First-principles data

Calculations on a neutral Ga monovacancy (site 4 of 5) in monoclinic AlAs5Ga5Sb (space group Pm, no. 6) (supercell of 24 atoms) with DFT (r2SCAN) yield a mean outward shift of the defect site's first shell of neighbours of -0.240 Å and a largest shift of a host atom of 0.384 Å.

Calculations on monoclinic AsMgPSi (space group Cc, no. 9) with DFT (r2SCAN) yield a volume of 22.1 Å³/atom.